DFT results

Compound  Symmetry  Method  365 nm k value of the film  n (film, λ = 365 nm)
1T-titanium diselenide  P-3m1  r²SCAN+rVV10, with independent particles  1.61  3.21
CdInSbTe  R3m  r²SCAN+rVV10 with the gap of HSE06, with independent particles  1.46  3.27